Compound & Case & Theory & Remark & Result \\
\hline
bare iridium(111) & reaction HfCl4 → HfCl3* + Cl* at a full inhibitor layer of aniline (bound by aniline → aniline*; 1.3 per nm²), less one molecule per cell,, 1.59 nm² supercell, gas pressure 10 Pa & transition-state theory on optB88-vdW//r2SCAN+rVV10 & not checked against measurements; the product can fall back, so it assumes a further step that takes 1 s; with estimated vibrations & base-10 logarithm of the per-site net rate in s⁻¹ at 150 °C, assuming no competing reactions -3.6; base-10 logarithm of the per-site net rate in s⁻¹ at 250 °C, assuming no competing reactions -2.8; base-10 logarithm of the per-site net rate in s⁻¹ at 350 °C, assuming no competing reactions -2.2 \\
amorphous HfO2 with 6.7 OH per nm² & tris(cyclopentadienyl)lanthanum adsorbed on a full inhibitor layer of aniline (bound by aniline + OH* → C6H6N* + H2O; 4.2 per nm²), 1.19 nm² cell, gas at 10 Pa & transition-state theory on ωB97M-V//r2SCAN+rVV10 & not checked against measurements; one patch of a glass that a learned potential made; with estimated vibrations & log10 of the fractional coverage of physisorbed or chemisorbed intact molecules in equilibrium with the gas at 250 °C, not counting reactions -3.5 \\
amorphous SiO₂ with 4.1 OH/nm² & reaction Ru(tmm)(CO)3 → Ru(tmm)(CO)2* + CO (Ru(tmm)(CO)3 = tricarbonyl(trimethylenemethane)ruthenium) at a full inhibitor layer of octylphosphonic acid (bound by OctPO3H2 + OH* → PC8H18O3* + H2O; 4.1 per nm²), 1.45 nm² supercell & HSE06-D3(BJ)//r2SCAN+rVV10 & not checked against measurements; from a constrained structure, not a true saddle; one patch of a glass that a learned potential made; the slab has a lower form & TS energy relative to separated reactants 6.00 eV; barrier height measured from the adsorbed state 6.55 eV; ΔE‡ shift of the TS level by the inhibitor (inhibited − uninhibited, best site on each) 5.06 eV \\
bare W(110) & MoCl5 adsorbed on a full inhibitor layer of pinacolborane (bound by HBpin → BC6H12O2* + ½ H2; 2.7 per nm²), 1.48 nm² cell & optB88-vdW//r2SCAN+rVV10 & not checked against measurements; it binds more strongly between the inhibitors; the adsorbed precursor is ionized, so this holds only at about one per cell & molecular E_ads, negative for exothermic adsorption -2.07 eV \\
amorphous Al₂O₃ with 7.2 OH/nm² & reaction [C8H19O3P]* + Mo(CO)6 → [C8H19O3P]Mo(CO)5* + CO at a full inhibitor layer of octylphosphonic acid (bound by OctPO3H2 → OctPO3H2*; 4.5 per nm²), 1.11 nm² supercell & rev-vdW-DF2//r2SCAN+rVV10 & not checked against measurements; from a constrained structure, not a true saddle; one patch of a glass that a learned potential made; the reference layer relaxed to a lower form; the slab has a lower form & TS energy relative to separated reactants 4.96 eV; barrier height measured from the adsorbed state 5.40 eV \\
bare copper(111) & reaction [C4H9S]* + Hf(OiPr)4 → OiPr* + [C4H9S]Hf(OiPr)3 (Hf(OiPr)4 = tetraisopropoxohafnium) at a full inhibitor layer of butanethiol (bound by BuSH → C4H9S* + ½ H2; 6.1 per nm²), less one molecule per cell,, 1.48 nm² supercell, gas pressure 10 Pa & transition-state theory on r2SCAN+rVV10 & not checked against measurements; a higher saddle may lie on the way; a surface atom is drawn up, over an unknown barrier; an inhibitor lifts off the surface, over an unknown barrier; from a constrained structure, not a true saddle; the true top may be higher; with estimated vibrations & log10(A / s⁻¹) for the reaction from the adsorbed state at 250 °C 12.5; log10 of the surface reaction rate constant relative to the adsorbed state, k in s⁻¹, T = 250 °C -16.8 \\
bare molybdenum(110) & reaction Ru(tmm)(CO)3 → C7H5O3Ru* + H* (by C-H scission; Ru(tmm)(CO)3 = tricarbonyl(trimethylenemethane)ruthenium) at a full inhibitor layer of acetic acid (bound by AcOH → C2H3O* + O* + ½ H2; 3.9 per nm²), less one molecule per cell,, 1.54 nm² supercell, gas pressure 10 Pa & transition-state theory on optB88-vdW//r2SCAN+rVV10 & not checked against measurements; no path to this product was searched; with estimated vibrations & log10 of the backward rate constant (s⁻¹) at 250 °C 4.4 \\
bare TiN(100) & reaction Mo(CO)6 → Mo(CO)5* + CO* at a full inhibitor layer of ethanol (bound by EtOH → C2H5O* + ½ H2; 6.7 per nm²), less one molecule per cell,, 1.78 nm² cell, gas at 10 Pa & transition-state theory on optB88-vdW//r2SCAN+rVV10 & not checked against measurements; a product has no bond to the surface, and might desorb; with estimated vibrations & log10 of the backward rate constant (s⁻¹) at 250 °C 9.3 \\